{"formula": "ZrTiO4", "sg": "I-4m2, No. 119", "case": "-3% biaxial strain in the (001) plane", "xc": "GGA-PBEsol", "wavenumber of the lowest-lying optical phonon at the Brillouin zone centre (negative if imaginary) [cm-1]": 71.88}
{"formula": "LaPb3", "sg": "Pm-3m", "case": "on the lattice of LaSn3", "xc": "MACE-MPA-0 (machine-learned potential)", "wavenumber of the lowest-lying optical phonon at the Brillouin zone centre (negative if imaginary) [cm-1]": 67.58}
{"formula": "ZnSiN2", "sg": "R3m", "xc": "GGA-PBE", "wavenumber of the lowest-lying optical phonon at the Brillouin zone centre (negative if imaginary) [cm-1]": 162.4}
{"formula": "wurtzite ZnSe", "sg": "P63mc", "xc": "r²SCAN", "wavenumber of the lowest-lying optical phonon at the Brillouin zone centre (negative if imaginary) [cm-1]": 54.57, "mean electronic dielectric constant ε_∞": 6.301, "zero-frequency electronic refractive index (directional average)": 2.510, "lab value": "ZnSe (F-43m): electronic permittivity = 6, refractive index = 2.44 (in the infrared)"}
{"formula": "HfV4C3", "sg": "P63/mmc", "xc": "PET-MAD-S 1.6 (machine-learned potential)", "wavenumber of the lowest-lying optical phonon at the Brillouin zone centre (negative if imaginary) [cm-1]": 10.20}
{"formula": "ZrCd2", "sg": "I4/mmm, No. 139", "xc": "GGA-PBEsol", "wavenumber of the lowest-lying optical phonon at the Brillouin zone centre (negative if imaginary) [cm-1]": 96.03}
{"formula": "InGa3SeS3", "sg": "P3m1", "case": "+1.6% biaxial strain in the (0001) plane", "xc": "PET-OMAD-S+D3(BJ) (machine-learned potential)", "wavenumber of the lowest-lying optical phonon at the Brillouin zone centre (negative if imaginary) [cm-1]": 25.92}
{"formula": "VFe2Al", "sg": "Fm-3m, No. 225", "case": "-2% biaxial strain in the (110) plane", "xc": "WC", "wavenumber of the lowest-lying optical phonon at the Brillouin zone centre (negative if imaginary) [cm-1]": 245.1}
{"formula": "InS", "case": "sheet, on the lattice of InSe", "xc": "SevenNet-l3i5 (machine-learned potential)", "wavenumber of the lowest-lying optical phonon at the Brillouin zone centre (negative if imaginary) [cm-1]": 36.85}
{"formula": "HfSiGe2", "sg": "P-4m2, No. 115", "xc": "r²SCAN", "wavenumber of the lowest-lying optical phonon at the Brillouin zone centre (negative if imaginary) [cm-1]": 40.19}
{"formula": "CrMoO6", "sg": "P4mm", "xc": "SevenNet-l3i5 (machine-learned potential)", "wavenumber of the lowest-lying optical phonon at the Brillouin zone centre (negative if imaginary) [cm-1]": -235.2}
{"formula": "YHfCu2Si4", "sg": "P4mm, No. 99", "xc": "PET-MAD-S 1.6 (machine-learned potential)", "wavenumber of the lowest-lying optical phonon at the Brillouin zone centre (negative if imaginary) [cm-1]": 117.1}
{"formula": "Ba2AlAsSe6", "sg": "P4/mmm", "xc": "PET-OMat-S (machine-learned potential)", "wavenumber of the lowest-lying optical phonon at the Brillouin zone centre (negative if imaginary) [cm-1]": -183.5}
{"formula": "MoCo2", "sg": "Fd-3m, No. 227", "xc": "GGA-PBEsol", "wavenumber of the lowest-lying optical phonon at the Brillouin zone centre (negative if imaginary) [cm-1]": 31.56}
{"formula": "NaAg2SbS4", "sg": "I-42m", "xc": "PET-OMAD-S (machine-learned potential)", "wavenumber of the lowest-lying optical phonon at the Brillouin zone centre (negative if imaginary) [cm-1]": 35.87}
{"formula": "ScSbSe2Te", "sg": "R3m, No. 160", "xc": "PET-MAD-S 1.6+D3(BJ) (machine-learned potential)", "wavenumber of the lowest-lying optical phonon at the Brillouin zone centre (negative if imaginary) [cm-1]": 41.22}